Calculated properties

compound & case & method & remark & reaction enthalpy at 298 K [eV] \\
\hline
reaction 2/3 Al(CH3)3(g) + MoO2Cl2(g) → Mo(s) + 2/3 AlCl3(g) + 2 CO(g) + 3 H2(g) & - & ωB97M(2) with measured sublimation enthalpies & the same calculation in ωB97M-V missed its lab check & 0.93 \\
reaction Ru(MeCp)2(g) + 12 O2(g) → Ru(s) + 12 CO2(g) + 7 H2(g) & - & ωB97M-V with measured sublimation enthalpies & this method missed its lab check & -49.42 \\
reaction Ir(acac)(CO)2(g) + 1/2 SiH4(g) → Ir(s) + 1/2 SiH3OC(CH3)(CHC(CH3)(O))(g) + 2 CHCOH(g) + 1/2 CO2(g) & acac: acetylacetonate & ωB97M(2) with measured sublimation enthalpies & the same calculation in ωB97M-V missed its lab check & 5.38 \\
reaction Rh(acac)3(g) + 3/2 H2(g) → Rh(s) + 3 CH3CCH(g) + 3 CH2CO(g) + 3 H2O(g) & acac: acetylacetonate & ωB97M-V with measured sublimation enthalpies & this method missed its lab check & 7.75 \\